Calculated properties

Task: estimate the r2SCAN result for Ag12CuIn3 (P4/mmm) (-1.2% uniaxial strain along [110]).
Answer: atomic volume 18 Å^3/atom

Q: What does SevenNet-0 (machine-learned potential) give for BaBiSbO6 (P312, #149) (using the BaBiAsO6 cell parameters)?
A: The B_0 is 105 GPa.

Task: estimate the PBEsol result for TaCo6Ti5 (Cmmm, #65) (external pressure of 10 GPa).
Answer: calculated band gap 0.0 eV

Task: estimate the LDA result for NbInF3 (Pm-3m, #221).
Answer: atomic volume 15 Å^3/atom

Task: estimate the HISS result for Ca8Rh (Fm-3m, #225).
Answer: lowest Γ-point phonon frequency excluding acoustic modes (imaginary reported as negative) 61.46 1/cm

Task: estimate the vdW-DF-C09 result for NiGeO3 (R-3, #148) (R-3 ordered phase, 62% dissimilar pairs) (remark: not the ground state).
Answer: largest atomic spin magnetic moment 1.541 Bohr magnetons

Task: estimate the HSE12s result for SrYFe2O5 (P4/mmm).
Answer: atomic volume 12 Å^3/atom

Q: What does PBEsol give for TiZr6Bi (R-3, #148)?
A: The density of states N(E) averaged over approximately E_F ± 0.4 eV is 1.503 states/eV per atom.